At the PET-OMat-S (machine-learned potential) level, CrPt4PdP (space group P4/mmm) shows an enthalpy of formation of -0.32 eV/atom. At the DFT (PBEsol) level, YLuCr2O8 (space group I-4m2) (spins ferromagnetic) shows an enthalpy of formation of -2.64 eV/atom. At the DFT (r2SCAN) level, NiAgCu6 (space group P2/m) shows an enthalpy of formation of 0.08 eV/atom. According to MACE-MPA-0 (machine-learned potential), Al4N3P (space group Cm) has an enthalpy of formation of -1.03 eV/atom.